First-principles data

With a learned potential, on a structure that the potential relaxed and DFT didn't, we obtain for Nd6Mg23 [Fm-3m] a volume by a learned potential, on a structure that it relaxed and DFT didn't of 25.38 Å³ per atom, a formation energy by a learned potential, on a structure that it relaxed and DFT didn't of -0.056 eV per atom and an energy above rivals by a learned potential, on a structure that it relaxed and DFT didn't of 35 meV per atom.

With a learned potential, on a structure that the potential relaxed and DFT didn't, we obtain for La3Al2N3 [I4/mmm] a volume by a learned potential, on a structure that it relaxed and DFT didn't of 18.03 Å³ per atom, a formation energy by a learned potential, on a structure that it relaxed and DFT didn't of -1.161 eV per atom and an energy above rivals by a learned potential, on a structure that it relaxed and DFT didn't of 92 meV per atom.

Calculations on NiB7 [Imma] with a learned potential, on a structure that the potential relaxed and DFT didn't yield a volume by a learned potential, on a structure that it relaxed and DFT didn't of 7.45 Å³ per atom, a formation energy by a learned potential, on a structure that it relaxed and DFT didn't of 0.107 eV per atom and an energy above rivals by a learned potential, on a structure that it relaxed and DFT didn't of 167 meV per atom.

Calculations on Cu2Co2Te5Se [Pmmn] with a learned potential, on a structure that the potential relaxed and DFT didn't yield a volume by a learned potential, on a structure that it relaxed and DFT didn't of 21.97 Å³ per atom, a formation energy by a learned potential, on a structure that it relaxed and DFT didn't of -0.162 eV per atom and an energy above rivals by a learned potential, on a structure that it relaxed and DFT didn't of 67 meV per atom.